{"formula": "ScZrMoO6", "sg": "P42nm", "case": "at 300 kelvin", "xc": "r²SCAN+U", "κL [W/mK]": 5.8, "isotopically pure lattice thermal conductivity [W/mK]": 5.9, "lattice thermal conductivity at a grain size of 100 nm [W/mK]": 4.5, "phononic thermal diffusivity [mm²/s]": 2.2, "isochoric heat capacity Cv [MJ/(m³ K)]": 2.64, "heat-capacity-weighted anharmonic linewidth-to-frequency ratio in percent": 3.2}
{"formula": "SrAl2S4", "sg": "Fddd", "case": "at 600 kelvin", "xc": "r2SCAN", "lattice contribution to the thermal conductivity parallel to a [W/mK]": 2.2, "LTC along the b-axis [W/mK]": 1.8, "c-axis lattice thermal conductivity [W/mK]": 1.0}
{"formula": "SrAl2Se4", "sg": "Cccm", "case": "at 300 K", "xc": "r²SCAN+rVV10", "lattice contribution to the thermal conductivity parallel to a [W/mK]": 4.3, "LTC along the b-axis [W/mK]": 1.9, "c-axis lattice thermal conductivity [W/mK]": 1.8}
{"formula": "Ba2Ni(BO3)2", "sg": "C2/m", "case": "at 300 K", "xc": "r²SCAN+U", "lattice contribution to the thermal conductivity parallel to a [W/mK]": 3.3, "LTC along the b-axis [W/mK]": 3.2, "c-axis lattice thermal conductivity [W/mK]": 2.2}
{"formula": "zircon-type LuVO4", "case": "at 300 kelvin", "xc": "r2SCAN", "lattice contribution to the thermal conductivity parallel to a [W/mK]": 6.4, "LTC along the b-axis [W/mK]": 6.4, "c-axis lattice thermal conductivity [W/mK]": 7.8, "measured": "thermal conductivity 8 W/(m K) (single crystal, along c, undoped, approximate literature average)"}
{"formula": "Ba3Al2P4", "sg": "C2/c", "case": "at 300 kelvin", "xc": "r²SCAN+rVV10", "lattice contribution to the thermal conductivity parallel to a [W/mK]": 2.2, "LTC along the b-axis [W/mK]": 2.1, "c-axis lattice thermal conductivity [W/mK]": 1.9}
{"formula": "MgPdF6", "sg": "P-31c", "case": "at 300 K", "xc": "r2SCAN", "lattice contribution to the thermal conductivity parallel to a [W/mK]": 6.7, "LTC along the b-axis [W/mK]": 6.7, "c-axis lattice thermal conductivity [W/mK]": 9.4}
{"formula": "BaFe2(PO4)2", "sg": "P1", "case": "at 300 kelvin", "xc": "r²SCAN+U", "lattice contribution to the thermal conductivity parallel to a [W/mK]": 3.5, "LTC along the b-axis [W/mK]": 3.7, "c-axis lattice thermal conductivity [W/mK]": 1.9}
{"formula": "YSc5N6", "sg": "C2/m", "case": "at 300 kelvin", "xc": "r2SCAN", "κL [W/mK]": 14, "isotopically pure lattice thermal conductivity [W/mK]": 14, "lattice thermal conductivity at a grain size of 100 nm [W/mK]": 8.5, "phononic thermal diffusivity [mm²/s]": 5.4, "isochoric heat capacity Cv [MJ/(m³ K)]": 2.68, "heat-capacity-weighted anharmonic linewidth-to-frequency ratio in percent": 1.7}
{"formula": "Cu8O7", "sg": "Cm", "case": "at 300 kelvin", "xc": "r2SCAN", "lattice contribution to the thermal conductivity parallel to a [W/mK]": 7.7, "LTC along the b-axis [W/mK]": 12, "c-axis lattice thermal conductivity [W/mK]": 7.0}
{"formula": "Ca3Si9B36C", "sg": "R3m", "case": "at 300 kelvin", "xc": "r2SCAN", "lattice contribution to the thermal conductivity parallel to a [W/mK]": 36, "LTC along the b-axis [W/mK]": 36, "c-axis lattice thermal conductivity [W/mK]": 34}
{"formula": "rhombohedral Mn5Al8", "case": "at 300 kelvin", "xc": "r2SCAN", "remark": "metallic, and in good metals electrons carry most of the heat; the lattice part leaves out scattering by electrons, so may be too high", "lattice contribution to the thermal conductivity parallel to a [W/mK]": 2.6, "LTC along the b-axis [W/mK]": 2.6, "c-axis lattice thermal conductivity [W/mK]": 2.6}
{"formula": "Ba2Pt3O8", "sg": "R-3m", "case": "at 600 kelvin", "xc": "r2SCAN", "lattice contribution to the thermal conductivity parallel to a [W/mK]": 6.8, "LTC along the b-axis [W/mK]": 6.8, "c-axis lattice thermal conductivity [W/mK]": 3.9}
{"formula": "Ba2HI2F", "sg": "P-4m2", "case": "at 300 K", "xc": "r²SCAN+rVV10", "κL [W/mK]": 2.2, "isotopically pure lattice thermal conductivity [W/mK]": 2.2, "lattice thermal conductivity at a grain size of 100 nm [W/mK]": 1.8, "phononic thermal diffusivity [mm²/s]": 1.7, "isochoric heat capacity Cv [MJ/(m³ K)]": 1.27, "heat-capacity-weighted anharmonic linewidth-to-frequency ratio in percent": 2.6}
{"formula": "Mg2AlCr3S8", "sg": "R-3m", "case": "at 300 kelvin", "xc": "r2SCAN", "lattice contribution to the thermal conductivity parallel to a [W/mK]": 19, "LTC along the b-axis [W/mK]": 19, "c-axis lattice thermal conductivity [W/mK]": 17}
{"formula": "Cr5B3", "sg": "I4/mcm", "case": "at 600 K", "xc": "r2SCAN", "remark": "metallic, and in good metals electrons carry most of the heat; the lattice part leaves out scattering by electrons, so may be too high", "lattice contribution to the thermal conductivity parallel to a [W/mK]": 26, "LTC along the b-axis [W/mK]": 26, "c-axis lattice thermal conductivity [W/mK]": 20}
{"formula": "AgCrHfS4", "sg": "Imma", "case": "at 600 kelvin", "xc": "r2SCAN", "lattice contribution to the thermal conductivity parallel to a [W/mK]": 1.9, "LTC along the b-axis [W/mK]": 1.7, "c-axis lattice thermal conductivity [W/mK]": 1.2}
{"formula": "BaLa2(Te3O8)(TeO3)2", "sg": "C2/c", "case": "at 300 kelvin", "xc": "r2SCAN", "κL [W/mK]": 0.98, "isotopically pure lattice thermal conductivity [W/mK]": 0.98, "lattice thermal conductivity at a grain size of 100 nm [W/mK]": 0.89, "phononic thermal diffusivity [mm²/s]": 0.49, "isochoric heat capacity Cv [MJ/(m³ K)]": 2.00, "heat-capacity-weighted anharmonic linewidth-to-frequency ratio in percent": 4.9}
{"formula": "Zr(PO4)F", "sg": "C2/c", "case": "at 300 K", "xc": "r2SCAN", "lattice contribution to the thermal conductivity parallel to a [W/mK]": 6.8, "LTC along the b-axis [W/mK]": 1.8, "c-axis lattice thermal conductivity [W/mK]": 6.5}
{"formula": "SiB3", "sg": "Imma", "case": "at 600 kelvin", "xc": "r2SCAN", "κL [W/mK]": 18, "isotopically pure lattice thermal conductivity [W/mK]": 19, "lattice thermal conductivity at a grain size of 100 nm [W/mK]": 9.8, "phononic thermal diffusivity [mm²/s]": 5.5, "isochoric heat capacity Cv [MJ/(m³ K)]": 3.35, "heat-capacity-weighted anharmonic linewidth-to-frequency ratio in percent": 0.91}
{"formula": "Zr2Ru3Sb2", "sg": "R3m", "case": "at 300 kelvin", "xc": "r2SCAN", "κL [W/mK]": 11, "isotopically pure lattice thermal conductivity [W/mK]": 12, "lattice thermal conductivity at a grain size of 100 nm [W/mK]": 7.6, "phononic thermal diffusivity [mm²/s]": 5.3, "isochoric heat capacity Cv [MJ/(m³ K)]": 2.13, "heat-capacity-weighted anharmonic linewidth-to-frequency ratio in percent": 0.39}
{"formula": "EuIr2P2", "sg": "P3221", "case": "at 600 kelvin", "xc": "r2SCAN", "lattice contribution to the thermal conductivity parallel to a [W/mK]": 2.1, "LTC along the b-axis [W/mK]": 2.1, "c-axis lattice thermal conductivity [W/mK]": 3.9}
{"formula": "Sr2CoSi2O7", "sg": "P-421m", "case": "at 600 kelvin", "xc": "r²SCAN+U", "κL [W/mK]": 1.3, "isotopically pure lattice thermal conductivity [W/mK]": 1.3, "lattice thermal conductivity at a grain size of 100 nm [W/mK]": 1.2, "phononic thermal diffusivity [mm²/s]": 0.50, "isochoric heat capacity Cv [MJ/(m³ K)]": 2.67, "heat-capacity-weighted anharmonic linewidth-to-frequency ratio in percent": 7.9}
{"formula": "VTe", "sg": "P4/nmm", "case": "at 300 kelvin", "xc": "r²SCAN+rVV10", "lattice contribution to the thermal conductivity parallel to a [W/mK]": 13, "LTC along the b-axis [W/mK]": 13, "c-axis lattice thermal conductivity [W/mK]": 2.1}
{"formula": "Y4Zr3O12", "sg": "P-1", "case": "at 600 kelvin", "xc": "r2SCAN", "lattice contribution to the thermal conductivity parallel to a [W/mK]": 3.4, "LTC along the b-axis [W/mK]": 3.9, "c-axis lattice thermal conductivity [W/mK]": 3.0}
{"formula": "TiFeAl2", "sg": "F-43m", "case": "at 600 kelvin", "xc": "r2SCAN", "κL [W/mK]": 6.6, "isotopically pure lattice thermal conductivity [W/mK]": 6.7, "lattice thermal conductivity at a grain size of 100 nm [W/mK]": 5.7, "phononic thermal diffusivity [mm²/s]": 2.3, "isochoric heat capacity Cv [MJ/(m³ K)]": 2.91, "heat-capacity-weighted anharmonic linewidth-to-frequency ratio in percent": 2.7}
{"formula": "Ho2Si2O7", "sg": "Pnma", "case": "at 300 K", "xc": "r2SCAN", "lattice contribution to the thermal conductivity parallel to a [W/mK]": 4.8, "LTC along the b-axis [W/mK]": 6.2, "c-axis lattice thermal conductivity [W/mK]": 5.8}
{"formula": "Ba3GaS4Br", "sg": "Pnma", "case": "at 300 kelvin", "xc": "r²SCAN+rVV10", "κL [W/mK]": 0.78, "isotopically pure lattice thermal conductivity [W/mK]": 0.78, "lattice thermal conductivity at a grain size of 100 nm [W/mK]": 0.66, "phononic thermal diffusivity [mm²/s]": 0.56, "isochoric heat capacity Cv [MJ/(m³ K)]": 1.39, "heat-capacity-weighted anharmonic linewidth-to-frequency ratio in percent": 3.8}
{"formula": "Ca3Mn2Si4O14", "sg": "C2/c", "case": "at 300 kelvin", "xc": "r²SCAN+U", "κL [W/mK]": 2.0, "isotopically pure lattice thermal conductivity [W/mK]": 2.0, "lattice thermal conductivity at a grain size of 100 nm [W/mK]": 1.8, "phononic thermal diffusivity [mm²/s]": 0.83, "isochoric heat capacity Cv [MJ/(m³ K)]": 2.39, "heat-capacity-weighted anharmonic linewidth-to-frequency ratio in percent": 2.8}
{"formula": "SnIrSe", "sg": "P21/c", "case": "at 600 K", "xc": "r2SCAN", "lattice contribution to the thermal conductivity parallel to a [W/mK]": 6.9, "LTC along the b-axis [W/mK]": 6.8, "c-axis lattice thermal conductivity [W/mK]": 6.8}
{"formula": "LiInMo3O8", "sg": "P3m1", "case": "at 300 kelvin", "xc": "r²SCAN+U", "κL [W/mK]": 16, "isotopically pure lattice thermal conductivity [W/mK]": 16, "lattice thermal conductivity at a grain size of 100 nm [W/mK]": 8.6, "phononic thermal diffusivity [mm²/s]": 5.9, "isochoric heat capacity Cv [MJ/(m³ K)]": 2.70, "heat-capacity-weighted anharmonic linewidth-to-frequency ratio in percent": 0.76}
{"formula": "Al2TeS4", "sg": "I4/m", "case": "at 600 kelvin", "xc": "r2SCAN", "κL [W/mK]": 3.2, "isotopically pure lattice thermal conductivity [W/mK]": 3.2, "lattice thermal conductivity at a grain size of 100 nm [W/mK]": 2.3, "phononic thermal diffusivity [mm²/s]": 1.9, "isochoric heat capacity Cv [MJ/(m³ K)]": 1.67, "heat-capacity-weighted anharmonic linewidth-to-frequency ratio in percent": 4.1}